Computed values

When a complex of vanadium on the silicon site and a silicon-on-carbon antisite defect in 4H-silicon carbide (4H polytype, charge 0, spin 1/2, on the quasi-cubic site of C and the quasi-cubic site of Si, about C1 symmetry, nucleus: Si with 3 C at 1.88 to 1.89 Å and 1 Si at 2.19 Å, 3.77 Å from the atom with the most spin) is calculated with r2SCAN on HSE06 geometries (remark: the isotropic part lacks core polarization), the isotropic ²⁹Si hyperfine coupling a is -21.7 MHz and the axial ²⁹Si hyperfine coupling b (A∥ = a + 2b) is -1.83 MHz.
We ran HSE06 on the S_Si–Ge_Si center in diamond cubic silicon (charge +1, spin 1/2, about C3v symmetry, nucleus: Si with 1 S at 2.34 Å and 3 Si at 2.34 to 2.37 Å, 4.19 Å from the atom with the most spin, mean of 3 alike) (remark: the isotropic part lacks core polarization) and found that its isotropic ²⁹Si hyperfine coupling a is -2.09 MHz and its axial ²⁹Si hyperfine coupling b (A∥ = a + 2b) is -3.78 MHz.
When the Ga_Si–Ga_Si center in zinc-blende GeSi (an ordered alloy, charge -1, spin 1/2, about C2v symmetry, nucleus: Si with 4 Ge at 2.39 to 2.41 Å, 4.58 Å from the atom with the most spin, mean of 4 alike) is calculated with r2SCAN on HSE06 geometries (remark: the cell is far too small for this state; the isotropic part lacks core polarization), the isotropic ²⁹Si hyperfine coupling a is 1.57 MHz and the axial ²⁹Si hyperfine coupling b (A∥ = a + 2b) is -0.85 MHz.
We ran PBEsol on HSE06 geometries on the H_i–Si_In center in zinc-blende indium(III) phosphide (charge +1, spin 1/2, about C3v symmetry, nucleus: Si with 1 H at 1.75 Å and 3 P at 2.27 Å, part of the defect, 3.33 Å from the atom with the most spin) (remark: this charge is never the stable one; the isotropic part lacks core polarization) and found that its isotropic ²⁹Si hyperfine coupling a is -336 MHz and its axial ²⁹Si hyperfine coupling b (A∥ = a + 2b) is -38.0 MHz.
When the P_Si–Al_Si center in zircon (ZrSiO4) (charge +1, spin 1/2, about Cs symmetry, nucleus: Si with 4 O at 1.62 to 1.63 Å, 3.54 Å from the atom with the most spin, mean of 2 alike) is calculated with HSE06 (remark: the isotropic part lacks core polarization), the isotropic ²⁹Si hyperfine coupling a is 1.21 MHz and the axial ²⁹Si hyperfine coupling b (A∥ = a + 2b) is -0.32 MHz.
When the Sc_Hf defect in zircon-type hafnium orthosilicate (charge +1, spin 1, about C1 symmetry, nucleus: Si with 4 O at 1.60 to 1.71 Å, 1.71 Å from the atom with the most spin) is calculated with r2SCAN on HSE06 geometries (remark: a lower, rearranged state exists; the isotropic part lacks core polarization), the isotropic ²⁹Si hyperfine coupling a is 12.6 MHz and the axial ²⁹Si hyperfine coupling b (A∥ = a + 2b) is 0.39 MHz.
When vanadium on the silicon site in β-silicon nitride (charge -1, spin 1, about Cs symmetry, nucleus: Si with 4 N at 1.67 to 1.75 Å, 3.07 Å from the atom with the most spin, mean of 2 alike) is calculated with PBEsol on HSE06 geometries (remark: the isotropic part lacks core polarization), the isotropic ²⁹Si hyperfine coupling a is -12.8 MHz and the axial ²⁹Si hyperfine coupling b (A∥ = a + 2b) is -0.42 MHz.
When the Mn_Si defect in sinoite (disilicon dinitride oxide) (charge +1, spin 1, about C1 symmetry, nucleus: Si with 1 O at 1.61 Å and 3 N at 1.71 to 1.77 Å, 3.07 Å from the atom with the most spin, mean of 2 alike) is calculated with DD-PBE0 on HSE06 geometries (remark: the isotropic part lacks core polarization), the isotropic ²⁹Si hyperfine coupling a is -8.05 MHz and the axial ²⁹Si hyperfine coupling b (A∥ = a + 2b) is -1.05 MHz.
We ran PBEsol on HSE06 geometries on the Li_i–Hf_Si center in α-quartz silicon dioxide (P3221, no. 154) (charge 0, spin 1/2, about C2 symmetry, nucleus: Si with 4 O at 1.60 to 1.63 Å, 3.17 Å from the atom with the most spin, mean of 2 alike) (remark: this charge is never the stable one; the isotropic part lacks core polarization) and found that its isotropic ²⁹Si hyperfine coupling a is 2.28 MHz and its axial ²⁹Si hyperfine coupling b (A∥ = a + 2b) is 0.24 MHz.